Calculated properties

Sn3Ti12ZrO32 (C2) by r²SCANh -> volume per atom 11 Å^3/atom
Sc4In2O9 (P-3c1) by DFT-r2SCAN -> volume per atom 12 Å^3/atom
Pt8Lu (I4/mmm) by DFT-r2SCAN -> volume per atom 16 Å^3/atom
Cd3SrO4 (C2/m) by DFT-HSE06 -> volume per atom 14 Å^3/atom
PdPt3 (I4/mmm) by DFT-r2SCAN -> volume per atom 15 Å^3/atom
Al6NbTa (P4/mmm) by DFT-r2SCAN -> volume per atom 16 Å^3/atom
CdCu2SiTe2S2 (Fmm2) by DFT-r2SCAN -> volume per atom 23 Å^3/atom
SnZr2Y (Cmcm) by DFT-PBEsol -> volume per atom 25 Å^3/atom
CdAs2 (P21/c) by r²SCAN+rVV10 -> volume per atom 27 Å^3/atom
Be31FeO32 (Fmm2) by r²SCAN0 -> volume per atom 7 Å^3/atom
BiLaOSe2 (P4/nmm) by r²SCAN+rVV10 -> volume per atom 25 Å^3/atom
ZnCu2SiSe2S2 (P1) by r²SCAN+rVV10 -> volume per atom 19 Å^3/atom
Al32Sb16AsP15 (I-4) by HSEsol -> volume per atom 24 Å^3/atom
Zn2Mg4Ca (Cmmm) by DFT-r2SCAN -> volume per atom 22 Å^3/atom
NbOBr2Cl (C2) by r²SCAN+rVV10 -> volume per atom 25 Å^3/atom
Mg4CsP3 (R-3m) by r²SCAN+rVV10 -> volume per atom 25 Å^3/atom
CrV6Ge (Pm-3) by DFT-r2SCAN -> volume per atom 13 Å^3/atom
Ge2Te3 (P-3) by DFT-r2SCAN -> volume per atom 40 Å^3/atom
Sn8Cd3Be4AgP16 (I-4) by DFT-r2SCAN -> volume per atom 22 Å^3/atom
Pb3SnTe4 (R-3m) by HSE06+D3 -> volume per atom 32 Å^3/atom
Ca3Pd4As4 (Immm) by DFT-r2SCAN -> volume per atom 19 Å^3/atom
Sn3Pt5La (Cmcm) by DFT-r2SCAN -> volume per atom 21 Å^3/atom
Zr5TcZn4 (P4/mmm) by DFT-r2SCAN -> volume per atom 18 Å^3/atom
AgLaCaF6 (P3) by PBE0 -> volume per atom 14 Å^3/atom